Within HISS, C on O's site with added H near the interface of amorphous SiO2 on amorphous InGaZnO4 (1.7 Å into the amorphous InGaZnO4 from interface 1) (remark: one site in one model; not checked against measurements) is found to have an energy required to remove the H atom to a free neutral atom at fixed defect charge -1 of 4.20 eV and a binding energy Eb referenced to an isolated H atom, positive for a bound state, for the Fermi level at the conduction band minimum of amorphous InGaZnO4 of 4.20 eV.
a dangling bond on twofold Hf-coordinated O with H added near the interface between amorphous HfO2 and a MoS2 monolayer (1.4 Å into the a-HfO2 from interface 2) was studied in r2SCAN+rVV10 (remark: one site in one model; a lower structure may be missing; not checked against measurements), where its energy required to remove the H atom to a free neutral atom at fixed defect charge 0 equals 5.25 eV, its Eb (>0 bound, free H atom reference) with EF at the VBM of ML MoS2 equals 5.25 eV, its H binding energy vs. the free atom, positive when bound, EF at the 1L-MoS2 mid-gap equals 4.45 eV and its energy to remove the bound H as a free atom, with EF at the CBM of monolayer MoS2 equals 3.59 eV.